Simulation summary

At the DFT-r2SCAN level, a freestanding 0.94-nm-diameter nanowire oriented along the [110] direction of Al3Ti (#139) (D0₂₂ phase, 24 atoms per 1D cell, Al18Ti6, 300 K, j ∥ wire axis) (remark: not checked against measurements; magnetic here, unlike the bulk, perhaps spuriously; another spin state competes) shows a Sharvin conductance at a Fermi-level offset of -0.2 eV of 3.13 G₀, a Sharvin conductance at a Fermi-level offset of -0.1 eV of 2.15 G₀, a Sharvin conductance at a Fermi-level offset of +0.1 eV of 3.05 G₀ and a Sharvin conductance at a Fermi-level offset of +0.2 eV of 3.55 G₀.
At the PBEsol on rescaled r2SCAN geometries level, a freestanding 0.6-nm-diameter nanowire oriented along the [2-1-10] direction of Al3Ir (#194) (8 atoms per unit cell, composition Al6Ir2, T = 300 K, transport along the wire axis) (remark: not checked against measurements) shows a Sharvin conductance of 3.00 G₀, a ballistic conductance per unit area of 0.813 ×10¹⁵ S/m², a ballistic conductance per unit area normalised by its bulk value of 3.03 and a conductivity ratio σ/σ_bulk assuming equal, constant relaxation times of 3.82.